Relaxed structures from a DFT study of interstitial H near the interface of amorphous SiO2 on monolayer MoS2

They can include metastable forms and reference structures, such as a clean host or a free molecule. Learned potentials proposed many of the starting structures, and made any amorphous part.

A periodic cell (H17Mo32O172S64Si82, charge -1), relaxed in HSE06+D3(BJ):
367
Lattice="12.6898 10.9897 0 -12.6898 10.9897 0 0 0 22.2049" pbc="T T T"
H -3.488 11.715 0.397
S -2.529 11.17 1.248
S -0.757 2.834 1.538
S 2.399 2.842 1.542
S -5.512 5.571 1.533
S -2.326 5.584 1.545
S -7.111 8.329 1.525
S -3.908 8.319 1.519
S 5.574 8.331 1.549
S 8.758 8.331 1.535
S -11.872 11.073 1.543
S -8.715 11.08 1.531
S -5.57 11.086 1.506
S 7.167 11.076 1.536
S 10.345 11.066 1.532
S -7.13 13.834 1.524
S -0.724 13.816 1.513
S 2.42 13.817 1.545
S 5.592 13.822 1.538
S 8.767 13.817 1.531
S -3.968 13.85 1.498
S -5.537 16.573 1.534
S -2.341 16.568 1.526
S 0.833 16.568 1.536
S 4.001 16.563 1.537
S -0.768 19.308 1.545
S 0.825 5.595 1.558
S 3.982 5.585 1.551
S 2.407 8.335 1.608
S -0.753 8.377 1.604
S 0.795 11.042 1.593
S 3.989 11.077 1.554
S 2.417 19.314 1.569
Mo -5.507 7.419 3.048
Mo -3.946 10.187 2.996
Mo -5.539 12.915 3.046
Mo -2.374 12.894 2.978
Mo 0.823 1.913 3.078
Mo -3.92 4.657 3.068
Mo -0.757 4.662 3.082
Mo 2.406 4.662 3.093
Mo -2.337 7.41 3.087
Mo 0.821 7.399 3.125
Mo 4.002 7.403 3.099
Mo 7.176 7.411 3.068
Mo -10.285 10.166 3.083
Mo -7.124 10.166 3.063
Mo 2.427 10.175 3.125
Mo 5.587 10.168 3.082
Mo 8.754 10.153 3.068
Mo -8.702 12.911 3.068
Mo 0.846 12.894 3.085
Mo 4.01 12.914 3.081
Mo 7.18 12.908 3.073
Mo 10.346 12.899 3.071
Mo -0.763 15.648 3.056
Mo -7.117 15.652 3.075
Mo -3.938 15.656 3.057
Mo 2.419 15.652 3.079
Mo 5.59 15.654 3.072
Mo -2.352 18.393 3.071
Mo 0.819 18.392 3.08
Mo 4.006 18.392 3.074
Mo -0.764 21.141 3.077
Mo -0.699 10.135 3.235
S -2.378 11.092 4.548
S -0.761 2.833 4.599
S 2.409 2.823 4.619
S -5.504 5.592 4.595
S -2.352 5.573 4.611
S 0.821 5.558 4.643
S 4 5.569 4.628
S -7.086 8.324 4.584
S 2.423 8.324 4.647
S 5.603 8.323 4.603
S 8.755 8.321 4.606
S -3.939 8.355 4.573
S -11.872 11.073 4.62
S -8.696 11.088 4.606
S -5.511 11.079 4.575
S 4.024 11.101 4.631
S 7.18 11.08 4.612
S 10.331 11.06 4.594
S -7.107 13.817 4.605
S -3.923 13.804 4.566
S -0.782 13.806 4.559
S 2.422 13.827 4.619
S 5.6 13.829 4.615
S 8.767 13.819 4.61
S -5.515 16.564 4.603
S -2.35 16.552 4.594
S 0.815 16.555 4.61
S 4.008 16.566 4.614
S -0.768 19.306 4.615
S 2.414 19.312 4.612
S -0.767 8.273 4.686
S 0.88 11.111 4.689
H -1.86 12.123 6.452
H -7.784 8.887 6.695
H 4.917 8.868 6.697
O -1.554 1.378 7.112
H -0.912 6.662 7.13
H -0.969 17.668 7.098
O 4.593 9.498 7.348
O -8.108 9.512 7.35
O -1.683 12.289 7.381
H 10.774 11.554 7.467
O -1.727 3.963 7.691
H -2.523 8.196 7.673
O -3.089 8.982 7.656
O -1.721 14.982 7.686
H -2.496 19.299 7.702
O -1.622 6.634 7.775
O 9.662 9.12 7.755
O -1.672 17.656 7.752
O 0.625 2.737 7.916
O 0.604 13.71 7.89
Si -1.004 2.565 8.041
O -5.529 9.832 7.98
O 7.168 9.851 8.003
Si -1.028 13.57 8.063
Si -7.062 10.089 8.426
Si 5.622 10.081 8.433
Si -1.848 5.273 8.637
Si -1.854 16.29 8.627
Si -4.302 9.049 8.697
Si 8.387 9.077 8.738
O -7.424 11.648 8.662
O 5.25 11.633 8.671
O 3.085 13.145 8.84
O -9.598 13.14 8.864
Si 1.538 2.333 9.201
O -3.34 5.355 9.241
O -4.752 7.57 9.19
O 7.974 7.57 9.151
Si 1.529 13.335 9.176
O -3.34 16.342 9.249
O -6.05 5.354 9.505
Si -8.138 12.809 9.499
Si 4.534 12.808 9.491
O -7.185 14.102 9.465
O 5.498 14.092 9.454
O -6.056 16.367 9.507
O -1.301 2.226 9.618
O -1.263 13.303 9.668
O -0.683 16.199 9.736
O 0.917 0.911 9.751
O -0.697 5.139 9.763
Si -4.659 6.108 9.818
O -7.196 9.338 9.846
O 5.491 9.311 9.844
O 0.924 11.927 9.765
Si -4.655 17.105 9.813
O -3.925 9.845 10.049
O 8.717 9.841 10.121
O 4.066 5.113 10.277
O 1.309 14.489 10.313
Si -7.144 15.476 10.298
Si 5.543 15.464 10.291
O 4.067 16.1 10.271
Si -0.551 1.054 10.447
O 1.295 3.457 10.362
O 1.661 6.043 10.441
O 11.185 10.739 10.415
O -1.49 10.783 10.439
O 1.673 17.067 10.44
Si -0.544 12.087 10.459
Si 0.58 4.87 10.7
O 3.71 7.619 10.722
Si 0.587 15.891 10.672
O 3.743 18.608 10.721
Si -3.005 10.71 11.007
Si 9.687 10.694 11.045
Si 3.144 6.171 11.055
Si -8.147 8.943 11.059
Si 4.531 8.933 11.059
O -3.605 12.224 11.119
O 9.118 12.218 11.147
O -8.3 12.489 11.078
O 4.375 12.497 11.072
Si 3.157 17.167 11.051
O -9.246 10.097 11.33
O 3.448 10.1 11.325
O -4.573 6.035 11.436
O -4.573 17.053 11.431
O -6.818 15.334 11.887
O 5.864 15.318 11.881
O -0.252 1.446 11.99
O -2.128 5.968 12.01
O -0.229 12.466 12.007
O -2.132 16.955 12.001
Si -8.955 11.469 12.133
Si 3.74 11.47 12.132
O -3.52 3.644 12.218
O -3.543 14.642 12.198
O 0.184 4.991 12.284
O 0.186 15.988 12.258
Si -3.533 5.267 12.386
O 5.483 8.75 12.362
O -7.197 8.767 12.364
O -5.7 13.125 12.446
Si -4.08 13.124 12.374
O 7.002 13.121 12.442
Si 8.622 13.121 12.394
Si -3.54 16.262 12.376
O -3.01 10.074 12.508
O 0.744 10.063 12.525
O 9.717 10.072 12.546
O 0.744 21.044 12.52
O 3.113 5.936 12.666
O -10.331 12.112 12.669
O 2.372 12.106 12.692
O 3.124 16.927 12.662
O -0.172 7.605 12.761
O -0.181 18.594 12.76
Si -0.801 6.126 12.907
Si -11.857 11.637 12.881
Si 0.84 11.646 12.891
Si -0.803 17.11 12.895
Si -6.617 14.285 13.088
Si 6.075 14.276 13.083
O -7.923 11.077 13.321
O 4.786 11.072 13.308
Si 0.692 8.76 13.47
Si -6.907 9.833 13.549
Si 5.789 9.82 13.54
O 7.309 10.327 13.545
Si 0.688 19.743 13.469
O -5.394 10.351 13.565
O 2.199 8.193 13.703
O -3.598 12.309 13.709
O 9.087 12.303 13.733
O -8.013 13.772 13.733
O 4.684 13.755 13.733
O 2.193 19.175 13.703
Si -3.83 10.691 13.77
Si 8.862 10.685 13.791
O -3.799 5.581 13.937
O -3.803 16.571 13.929
Si 2.774 6.715 14.041
Si 2.777 17.699 14.038
O 6.888 14.898 14.348
O 0.427 0.865 14.418
O 0.436 11.855 14.43
O -5.804 14.902 14.355
O -1.265 16.954 14.444
O -1.264 5.978 14.455
O 1.616 5.982 14.928
O 4.144 6.825 14.908
O 5.521 9.1 14.948
O 0.069 9.269 14.89
O 1.62 16.96 14.921
O 4.143 17.814 14.909
O 0.065 20.259 14.886
O -7.18 9.105 14.952
Si -2.762 6.033 15.081
O -3.307 10.065 15.147
Si -2.761 17.016 15.073
O 9.372 10.065 15.172
Si -8.599 13.833 15.245
Si 4.095 13.822 15.244
O 2.839 14.797 15.248
O 2.838 3.823 15.255
O -3.33 7.468 15.54
O -3.326 18.454 15.534
Si 0.297 10.723 15.573
Si 0.29 21.715 15.566
Si -7.873 7.956 15.838
Si 4.821 7.956 15.837
O -9.077 12.386 15.762
O 3.624 12.376 15.769
Si 6.79 14.664 15.947
Si 1.82 4.8 16.018
Si -5.901 14.664 15.953
Si 1.826 15.778 16.012
O -2.741 4.999 16.319
Si -3.426 8.904 16.258
Si 9.263 8.891 16.268
O -7.471 14.418 16.259
O 5.221 14.417 16.253
O -2.744 15.986 16.314
O -11.024 10.703 16.4
O 1.673 10.696 16.407
O -5.071 13.341 16.412
O 7.622 13.341 16.406
O 0.529 3.919 16.491
O -0.887 11.195 16.516
O 11.794 11.198 16.508
O 0.534 14.903 16.49
O -9.023 8.659 16.73
O 3.673 8.664 16.726
O -5.293 4.907 16.808
O -5.293 15.896 16.816
O -6.747 7.391 16.875
O 5.941 7.385 16.876
Si -9.994 11.809 16.956
Si 2.702 11.803 16.962
O -4.824 9.134 17.072
O 7.869 9.116 17.086
O -2.166 8.937 17.248
O -2.161 19.913 17.249
O 2.454 5.418 17.378
O 2.464 16.398 17.369
Si -3.817 4.902 17.523
Si -3.814 15.89 17.523
O -3.054 12.104 17.564
O 9.63 12.101 17.572
O 1.895 2.01 17.689
O 1.901 12.996 17.69
Si -4.297 13.08 17.822
Si 8.388 13.081 17.822
Si 0.632 3.019 17.862
Si -6.004 8.398 17.929
Si 6.683 8.384 17.938
Si -1.506 11.811 17.862
Si 11.18 11.81 17.859
Si 0.639 14.006 17.863
O -9.05 11.039 18.009
O 3.644 11.034 18.018
Si -8.829 9.44 18.135
Si 3.861 9.434 18.139
O -0.698 2.18 18.208
O -0.693 13.17 18.213
O -3.709 3.515 18.337
O -3.704 14.503 18.338
O -3.509 6.13 18.491
O -7.234 9.309 18.52
O 5.454 9.296 18.529
O -3.5 17.117 18.492
O -0.016 8.517 18.72
Si -1.533 9.084 18.726
O -0.014 19.502 18.721
Si -1.531 20.07 18.727
H -5.87 11.776 18.778
H 6.815 11.775 18.778
Si 2.109 5.237 18.968
O -1.436 10.686 19.034
O 11.259 10.683 19.028
O -5.298 12.522 18.958
O 7.378 12.53 18.952
Si 2.121 16.222 18.96
O 1.003 4.037 19.062
O 2.729 8.841 19.119
O -9.958 8.853 19.122
O 1.012 15.027 19.06
O -5.266 7.807 19.235
O 7.42 7.789 19.243
H 3.915 4.091 19.637
O 1.504 6.584 19.573
Si -3.8 7.22 19.65
Si 1.313 8.185 19.607
H 3.918 15.073 19.646
O 1.519 17.575 19.561
Si 1.319 19.173 19.601
O -2.58 8.298 19.691
Si -3.797 18.204 19.653
O -2.579 19.286 19.694
O 3.446 4.906 19.811
O 3.456 15.895 19.805
O -3.858 6.565 21.109
O 0.953 8.746 21.063
O -3.852 17.553 21.114
O 0.958 19.725 21.063
H -4.658 6.158 21.445
H -4.655 17.149 21.448
H 1.583 8.649 21.786
H 1.604 19.629 21.772
